Within rev-vdW-DF2, ordered GeS0.25Se0.5Te0.25 (Pm, #6) is found to have a CBM effective mass of 0.25 m₀.
Within DFT (PBEsol), PbZrO3 (P4mm, #99) is found to have a CBM effective mass of 0.33 m₀.
M'-YTaO4 (P2/c) (-1.5% biaxial strain in the (001) plane) was studied in DFT (PBEsol), where its CBM effective mass equals 1.74 m₀.
Mn2PI (Cm) was studied in DFT (PBE) (remark: doubtful), where its CBM effective mass equals 0.78 m₀.
Within RPBE, emplectite (CuBiS2) ((001) biaxial strain, ε = +2.4%) is found to have a CBM effective mass of 0.38 m₀.
GaNO4 (I-4, #82) was studied in DFT-LDA, where its CBM effective mass equals 0.56 m₀.
rocksalt AgCl was studied in revPBE+D3(BJ), where its CBM effective mass equals 0.28 m₀. Experimentally, it has an electron mass of 0.43 m_e (polaron).
Within r²SCAN+D3(BJ), In3TeSeS (Cm, #8) (at p = 3 GPa) is found to have a CBM effective mass of 0.15 m₀.